Calculated properties

the 180° DW on (31-40) in wurtzite-type BN (an IDB* with a kink every 3½ cells, whose step moves those kinks, at +4% biaxial strain across the polar axis) was studied in r²SCAN+rVV10 (remark: not checked against measurements), where its domain wall energy density equals 766 mJ/m², its DW migration barrier (whole wall, one step) equals 443.9 mJ/m², its electric field that suppresses the barrier to collective motion of the entire domain wall at 0 K equals 62 MV/cm and its change in polarization across the domain wall equals 403.4 μC/cm².

the 180° DW on (10-10) in wurtzite-type Al0.833Ca0.083Si0.083N (the zigzag inversion boundary IDB*, one random arrangement of 216 sites) was studied in HSE06 on r²SCAN+rVV10 geometries (remark: not checked against measurements), where its domain wall energy density equals 233 mJ/m² and its average barrier to domain-wall displacement by one step with the wall constrained to stay planar equals 543 mJ/m².

the 180° DW on (10-10) in wurtzite-type Al0.250Ga0.750N (the zigzag inversion boundary IDB*, one random arrangement of 216 sites) was studied in LDA on r²SCAN+rVV10 geometries (remark: not checked against measurements), where its domain wall energy density equals 326 mJ/m² and its average barrier to domain-wall displacement by one step with the wall constrained to stay planar equals 558 mJ/m².

Within HSE06 on r²SCAN+rVV10 geometries, the 180° domain wall on (10-10) in wurtzite ZnS (the zigzag inversion boundary IDB*, at +4% biaxial strain across the polar axis) (remark: not checked against measurements) is found to have a domain wall energy density of 96.4 mJ/m² and a DW migration barrier (whole wall, one step) of 185.8 mJ/m².

Within r²SCAN+rVV10, the 180° domain wall on (010) in polar orthorhombic (Pca21) Hf0.625Zr0.375O2 (with the tetragonal pattern reversed and the polar layers in register, which is locally Pbca, one random arrangement of 168 sites) (remark: not checked against measurements) is found to have a domain wall energy density of -34 mJ/m² and a mean barrier for the wall to move one step, held flat (with oxygen crossing the cation plane) of 245 mJ/m².

the 180° DW on (10-10) in wurtzite-type ZnO (the zigzag inversion boundary IDB*, at +3% biaxial strain across the polar axis) was studied in LDA on r²SCAN+rVV10 geometries (remark: not checked against measurements), where its domain wall energy density equals 150.3 mJ/m² and its DW migration barrier (whole wall, one step) equals 159.0 mJ/m².

Within HSE06 on r²SCAN+rVV10 geometries, the 180° domain wall on (21-30) in wurtzite MgS (an IDB* with a kink every 2½ cells, whose step moves those kinks, at +3% biaxial strain across the polar axis) (remark: not checked against measurements) is found to have a domain wall energy density of 66.2 mJ/m² and a DW migration barrier (whole wall, one step) of 43.7 mJ/m².

the 180° DW on (10-10) in wurtzite-type LiI (the zigzag inversion boundary IDB*) was studied in LDA on r²SCAN+rVV10 geometries (remark: not checked against measurements), where its domain wall energy density equals 29.1 mJ/m² and its DW migration barrier (whole wall, one step) equals 66.9 mJ/m².

the 180° DW on (21-30) in wurtzite-type AlN (an IDB* with a kink every 2½ cells, whose step moves those kinks, at +4% biaxial strain across the polar axis) was studied in HSE06 on r²SCAN+rVV10 geometries (remark: not checked against measurements), where its domain wall energy density equals 228.8 mJ/m² and its DW migration barrier (whole wall, one step) equals 126.7 mJ/m².

Within PBEsol, the 180° domain wall on (010) in polar orthorhombic (Pca21) HfO2 (with the tetragonal pattern reversed and the polar layers in register, which is locally Pbca, strained across the polar axis by -3% along a and 0% along b) (remark: not checked against measurements) is found to have a domain wall energy density of -50.2 mJ/m², a barrier for the whole wall to move one step, with oxygen staying in its cation tetrahedron of 427.7 mJ/m² and a ΔP across the domain wall with O confined to its cation tetrahedron of 117.0 μC/cm².

Within LDA on r²SCAN+rVV10 geometries, the 180-degree domain wall lying in (110) in ferroelectric Pca21 ZrO2 (with the tetragonal pattern reversed and the polar layers in register) (remark: not checked against measurements) is found to have a domain wall energy density of 151.4 mJ/m² and a barrier for the whole wall to move one step, with oxygen staying in its cation tetrahedron of 474.4 mJ/m².

Within PBEsol, the 180° DW on (10-10) in wurtzite-type InN (the zigzag inversion boundary IDB*, at -2% biaxial strain across the polar axis) (remark: not checked against measurements; one structure has almost no gap) is found to have a domain wall energy density of 229.6 mJ/m² and a DW migration barrier (whole wall, one step) of 444.5 mJ/m².

the 180° domain wall on (10-10) in wurtzite GaN (the zigzag inversion boundary IDB*) was studied in RPA@r²SCAN on r²SCAN+rVV10 geometries (remark: not checked against measurements; in a short cell, with convergence untested), where its domain wall energy density equals 337 mJ/m² and its DW migration barrier (whole wall, one step) equals 573.0 mJ/m².

the 180° DW on (10-10) in wurtzite-type SiC (the zigzag inversion boundary IDB*) was studied in HSE06 on r²SCAN+rVV10 geometries (remark: not checked against measurements), where its domain wall energy density equals 483.8 mJ/m² and its DW migration barrier (whole wall, one step) equals 1018.4 mJ/m².

the 180° DW on (21-30) in wurtzite-type CuBr (an IDB* with a kink every 2½ cells, whose step moves those kinks, at +3% biaxial strain across the polar axis) was studied in r²SCAN (remark: not checked against measurements), where its domain wall energy density equals 21.3 mJ/m², its DW migration barrier (whole wall, one step) equals 26.2 mJ/m² and its change in polarization across the domain wall equals 52.9 μC/cm².

Within r²SCAN, the 180-degree domain wall lying in (010) in ferroelectric Pca21 Hf0.5Zr0.5O2 (with the tetragonal pattern reversed and the polar layers shifted by half a cell, cations ordered in planes that alternate along c, at -2% biaxial strain across the polar axis) (remark: not checked against measurements; a lower form on the path isn't counted) is found to have a domain wall energy density of 340.6 mJ/m² and a barrier for the whole wall to move one step, with oxygen staying in its cation tetrahedron of 307.1 mJ/m².

Within r²SCAN+rVV10, the 180° DW on (21-30) in wurtzite-type Al0.750Y0.250N (an IDB* with a kink every 2½ cells, whose step moves those kinks, one random arrangement of 216 sites) (remark: not checked against measurements; a lower form on the path isn't counted) is found to have a domain wall energy density of 223 mJ/m².

Within r²SCAN on r²SCAN+rVV10 geometries, the 180° DW on (10-10) in wurtzite-type Al0.500Ga0.500N (the zigzag inversion boundary IDB*, one random arrangement of 216 sites) (remark: not checked against measurements) is found to have a domain wall energy density of 293 mJ/m² and an average barrier to domain-wall displacement by one step with the wall constrained to stay planar of 552 mJ/m².

Within HSE06 on r²SCAN+rVV10 geometries, the 180° domain wall on (10-10) in wurtzite BeO (the zigzag inversion boundary IDB*, at -2% biaxial strain across the polar axis) (remark: not checked against measurements) is found to have a domain wall energy density of 225.7 mJ/m² and a DW migration barrier (whole wall, one step) of 576.8 mJ/m².

Within r²SCAN+rVV10, the 180-degree domain wall lying in (010) in ferroelectric Pca21 Hf0.875Ti0.125O2 (with the tetragonal pattern kept and the polar layers in register, one random arrangement of 216 sites) (remark: not checked against measurements) is found to have a domain wall energy density of 309 mJ/m² and a mean barrier for the wall to move one step, held flat (with oxygen staying in its cation tetrahedron) of 90 mJ/m².

Within PBEsol, the 180° DW on (10-10) in wurtzite-type AgI (the zigzag inversion boundary IDB*) (remark: not checked against measurements) is found to have a domain wall energy density of 3.3 mJ/m², a DW migration barrier (whole wall, one step) of 84.3 mJ/m² and a change in polarization across the domain wall of 44.3 μC/cm².

the 180° DW on (31-40) in wurtzite-type ZnSe (an IDB* with a kink every 3½ cells, whose step moves those kinks, at +3% biaxial strain across the polar axis) was studied in PBEsol (remark: not checked against measurements), where its domain wall energy density equals 114 mJ/m², its DW migration barrier (whole wall, one step) equals 52.5 mJ/m² and its change in polarization across the domain wall equals 110.0 μC/cm².

Within r²SCAN+rVV10, the 180° domain wall on (31-40) in wurtzite GaP (an IDB* with a kink every 3½ cells, whose step moves those kinks, at -3% biaxial strain across the polar axis) (remark: not checked against measurements) is found to have a domain wall energy density of 360.3 mJ/m², a DW migration barrier (whole wall, one step) of 168.6 mJ/m², an electric field that suppresses the barrier to collective motion of the entire domain wall at 0 K of 40 MV/cm and a change in polarization across the domain wall of 201.4 μC/cm².

the 180° domain wall on (11-20) in wurtzite Al0.875La0.125N (the armchair inversion boundary, one random arrangement of 240 sites) was studied in PBEsol on r²SCAN+rVV10 geometries (remark: not checked against measurements), where its domain wall energy density equals 249 mJ/m² and its average barrier to domain-wall displacement by one step with the wall constrained to stay planar equals 235 mJ/m².

Within PBEsol on r²SCAN+rVV10 geometries, the 180° domain wall on (21-30) in wurtzite Al0.167Ga0.833N (an IDB* with a kink every 2½ cells, whose step moves those kinks, one random arrangement of 216 sites) (remark: not checked against measurements) is found to have a domain wall energy density of 361 mJ/m².

the 180° DW on (10-10) in wurtzite-type Al0.917Ga0.083N (the zigzag inversion boundary IDB*, one random arrangement of 216 sites) was studied in r²SCAN on r²SCAN+rVV10 geometries (remark: not checked against measurements), where its domain wall energy density equals 251 mJ/m² and its average barrier to domain-wall displacement by one step with the wall constrained to stay planar equals 556 mJ/m².

the 180° domain wall on (010) in polar orthorhombic (Pca21) Hf0.944Ce0.056O2 (with the tetragonal pattern kept and the polar layers in register, one random arrangement of 216 sites) was studied in r²SCAN on r²SCAN+rVV10 geometries (remark: not checked against measurements), where its domain wall energy density equals 363 mJ/m² and its mean barrier for the wall to move one step, held flat (with oxygen staying in its cation tetrahedron) equals 73 mJ/m².

Within PBEsol on r²SCAN+rVV10 geometries, the 180° domain wall on (10-10) in wurtzite Al0.083Ga0.917N (the zigzag inversion boundary IDB*, one random arrangement of 216 sites) (remark: not checked against measurements) is found to have a domain wall energy density of 316 mJ/m² and an average barrier to domain-wall displacement by one step with the wall constrained to stay planar of 538 mJ/m².

Within r²SCAN+rVV10, the 180° DW on (11-20) in wurtzite-type Al0.917Lu0.083N (the armchair inversion boundary, one random arrangement of 240 sites) (remark: not checked against measurements) is found to have a domain wall energy density of 260 mJ/m² and an average barrier to domain-wall displacement by one step with the wall constrained to stay planar of 279 mJ/m².

the 180° DW on (10-10) in wurtzite-type Al0.917La0.083N (the zigzag inversion boundary IDB*, one random arrangement of 216 sites) was studied in r²SCAN on r²SCAN+rVV10 geometries (remark: not checked against measurements), where its domain wall energy density equals 157 mJ/m² and its average barrier to domain-wall displacement by one step with the wall constrained to stay planar equals 561 mJ/m².

Within HSE06 on r²SCAN+rVV10 geometries, the 180° DW on (31-40) in wurtzite-type MgTe (an IDB* with a kink every 3½ cells, whose step moves those kinks) (remark: not checked against measurements) is found to have a domain wall energy density of 70.6 mJ/m² and a DW migration barrier (whole wall, one step) of 39.8 mJ/m².

Within HSE06 on r²SCAN+rVV10 geometries, the 180° DW on (11-20) in wurtzite-type Zn0.917Be0.083O (the armchair inversion boundary, one random arrangement of 240 sites) (remark: not checked against measurements) is found to have a domain wall energy density of 171 mJ/m² and an average barrier to domain-wall displacement by one step with the wall constrained to stay planar of 134 mJ/m².